Computed values

Compound & Space group & Case & Functional & Remark & Quadrupole coupling constant C$_{Q}$(²⁷Al) [MHz] & Voronoi spin population of the atom [electrons] \\
\hline
aluminum nitride (AlN) & - & C at the Al position, charge +2, spin 1/2, about Cs symmetry, nucleus: Al with 4 N at 1.88 to 1.90 Å, 3.37 Å from the atom with the most spin & PBEsol on HSE06 geometries & - & 1.75 & 0.000 \\
α-Al2O3 & R-3c & interstitial C, charge +3, spin 1/2, about C1 symmetry, nucleus: Al with 6 O at 1.83 to 2.05 Å, 2.36 Å from the atom with the most spin & DD-PBE0 on HSE06 geometries & a lower, rearranged state exists & 4.74 & 0.004 \\